Calculated properties

When VRu3 (Pm-3m) is calculated with PBEsol, the Debye temperature (elastic) is 529.9 K.
When NbCu3 (P4/mmm) is calculated with PBEsol, the Debye temperature (elastic) is 373.8 K.
We ran SevenNet-l3i5 (machine-learned potential) on ordered AgBTe1.5Se0.5 (C2) and found that its Debye temperature (elastic) is 182.1 K.
We ran PBEsol on Ni2CuAl (P4/mmm) and found that its Debye temperature (elastic) is 511.1 K.